Compound & Case & Functional & Remark & Barrier to permeation (highest point of the easiest path through the glass, relative to the free gas) [eV] & Barrier to diffusion (highest point of the easiest path through the glass, relative to the lowest site) [eV] \\
\hline
densified a-SiO$_2$ & one NH3 molecule, at one cell's limiting aperture, a ring window of 10 Si and 10 O atoms, centered 1.52 Å from the closest atom of the undeformed glass, nearest contact H–O 1.79 Å & r2SCAN on r2SCAN+rVV10 geometries & not checked against measurements; the glass is a bond-switching model; one of the path's saddles is unconfirmed, so the barrier may be too low; a lower path may be missing & 1.22 & 1.74 \\